Simulation summary

Task: estimate the DFT (r2SCAN) result for an O atom (bonded to 2 In and 1 Ga; 3.21 Å from the defect) at an O vacancy holding one H (charge -1; as H on metal; the missing O was bonded to 2 In and 1 Zn; nearest metals In at 1.6 Å, In at 1.8 Å, Zn at 2.2 Å, Zn at 2.6 Å and In at 3.4 Å) in low-density amorphous InGaZnO4 (5.24 g/cm³) (remark: such values missed their lab check; a learned potential made the glass; metals trap two of the electrons, and in HSE06 such forms are almost never as stable as charge +1).
Answer: quadrupole coupling C_Q of ¹⁷O 3.81 MHz and field-gradient asymmetry η 0.19

Q: What does HSE06-D3//r²SCAN+rVV10 give for AlMe3 adsorbed on amorphous SiO2 with 4.1 F per nm² (molecular adsorption, coverage 0.69 nm⁻²) (remark: not checked against measurements; one small patch, and a learned potential made the glass; counts from the monomer, though the vapour can be largely dimers; the surface is metastable, as it has a lower form; at best metastable, as a reacted form is lower in r2SCAN+rVV10)?
A: The adsorption energy (negative if bound) is -0.63 eV.

Task: estimate the optB88-vdW//rev-vdW-DF2 result for the conversion of adsorbed CH3C(O)2CHC(CH2)O and adsorbed oxygen into adsorbed CH3C(O)2CHC(CH)O and adsorbed OH on Ru(10-15) (remark: the same calculation in rev-vdW-DF2 missed its lab check).
Answer: activation barrier from the separately adsorbed reactants 1.91 eV

Task: estimate the transition-state theory on optB88-vdW//r²SCAN+rVV10 result for the reaction Si-H* + SiH3Me → Si-SiH2Me* + H2 (SiH3Me = methylsilane) on Si0.5Ge0.5(100)-(2×1):H (1 H per dimer atom) (supercell area 1.22 nm², p_gas = 10 Pa) (remark: r2SCAN+rVV10 missed its lab check on sticking probabilities; one random arrangement of the alloy; other bonds change too; with estimated vibrations).
Answer: log10 of the net rate per site in s⁻¹, ignoring competing reactions (150 °C) -20.2, log10 of the net rate per site in s⁻¹, ignoring competing reactions (250 °C) -16.1, log10 of the net rate per site in s⁻¹, ignoring competing reactions (350 °C) -13.3 and log10 of the net rate per site in s⁻¹, ignoring competing reactions (450 °C) -11.3